Relaxed structures from a DFT study of the reaction SiH2Cl2* → SiHCl2* + H* on Si-terminated PtSi(011) (axes b < a < c) precovered with 5.1 F per nm²

They can include metastable forms and reference structures, such as a clean host or a free molecule. Learned potentials proposed many of the starting structures, and made any amorphous part.

A slab (F8Pt48Si48), relaxed in rev-vdW-DF2 with the first 48 atoms held:
104
Lattice="13.2958 0 0 -5.9615 11.8844 0 0 0 25" pbc="T T F"
Si 6.135 1.099 6
Si 12.101 1.52 6
Si 1.321 4.07 6
Si 7.286 4.491 6
Si -3.494 7.041 6
Si 2.472 7.462 6
Si 4.988 10.012 6
Si -2.342 10.433 6
Pt 3.877 0.831 6.859
Pt 8.06 2.352 6.859
Pt -0.938 3.802 6.859
Pt 3.245 5.323 6.859
Pt 7.544 6.773 6.859
Pt -1.569 8.294 6.859
Pt 2.729 9.744 6.859
Pt 6.912 11.265 6.859
Pt 10.164 0.376 7.21
Pt 1.167 1.826 7.21
Pt 5.35 3.347 7.21
Pt 9.648 4.797 7.21
Pt 0.535 6.318 7.21
Pt 4.834 7.768 7.21
Pt -4.279 9.289 7.21
Pt 0.019 10.739 7.21
Si 7.906 0.108 8.069
Si 10.422 2.658 8.069
Si 3.091 3.079 8.069
Si 5.607 5.629 8.069
Si -1.723 6.051 8.069
Si 0.793 8.601 8.069
Si 6.758 9.022 8.069
Si -4.021 11.572 8.069
Si 4.608 0.151 9.099
Si 7.124 2.701 9.099
Si -0.206 3.122 9.099
Si 2.31 5.672 9.099
Si 8.275 6.093 9.099
Si -2.505 8.643 9.099
Si 3.461 9.065 9.099
Si 5.977 11.615 9.099
Pt 0.567 0.984 9.958
Pt 4.866 2.433 9.958
Pt 9.049 3.955 9.958
Pt 0.051 5.405 9.958
Pt 4.234 6.926 9.958
Pt 8.533 8.376 9.958
Pt -0.58 9.897 9.958
Pt 3.719 11.347 9.958
Pt 6.938 0.468 10.27
Pt 11.177 1.954 10.27
Pt 2.124 3.439 10.27
Pt 6.362 4.926 10.27
Pt -2.69 6.41 10.271
Pt 1.547 7.897 10.269
Pt 5.791 9.381 10.27
Pt -3.266 10.868 10.271
Si 2.852 1.295 11.079
Si 8.935 1.643 11.078
Si -1.962 4.265 11.078
Si 4.12 4.615 11.078
Si 6.519 7.237 11.079
Si -0.694 7.585 11.079
Si 1.705 10.208 11.078
Si 7.787 10.557 11.078
Si -0.454 1.203 12.29
Si 5.523 1.617 12.289
Si 8.028 4.175 12.29
Si 0.708 4.588 12.29
Si 3.214 7.145 12.29
Si 9.191 7.559 12.289
Si -1.601 10.116 12.29
Si 4.376 10.531 12.29
Pt 10.497 0.954 13.07
Pt 1.538 2.38 13.072
Pt 5.682 3.925 13.071
Pt 10.019 5.351 13.073
Pt 0.868 6.896 13.071
Pt 5.205 8.323 13.071
Pt -3.946 9.866 13.072
Pt 0.39 11.294 13.072
Pt 3.57 0.414 13.168
Pt 7.828 1.889 13.168
Pt -1.245 3.385 13.167
Pt 3.014 4.859 13.168
Pt 7.237 6.356 13.168
Pt -1.8 7.831 13.17
Pt 2.422 9.327 13.167
Pt 6.681 10.802 13.168
Si 1.303 0.141 14.105
Si 3.787 2.711 14.105
Si 9.784 3.112 14.106
Si -1.028 5.682 14.106
Si 4.97 6.083 14.105
Si 7.454 8.653 14.105
Si 0.156 9.055 14.106
Si 2.639 11.625 14.105
F 1.046 0.274 15.682
F 4.021 2.541 15.682
F 9.529 3.243 15.683
F -0.789 5.508 15.681
F 4.713 6.217 15.682
F 7.689 8.484 15.681
F -0.096 9.189 15.683
F 2.876 11.454 15.681
